DFT results

optB88-vdW//rev-vdW-DF2 run on SiH3SiH2 adsorbed on N(CH3)2-precovered Mo(110) with 2.7 N(CH3)2 per nm², 1.12 nm² cell (remark: the same calculation in rev-vdW-DF2 missed its lab check on clean surfaces; the layer rearranges into a higher form than its reference, and a lower one may exist; an adsorbate has partly split; an adsorbed state may be short-lived) finished: E_form using SiH4 gas and H2 gas as references = -2.63 eV, ΔΔE_ads vs. clean surface (positive = weaker binding) = -0.53 eV
rev-vdW-DF2 run on CNH2 adsorbed on Si-terminated ZrSi2(021) (axes c < a < b) (remark: this method missed its lab check) finished: formation energy E_f with respect to gaseous CH4, NH3 and H2 = 1.49 eV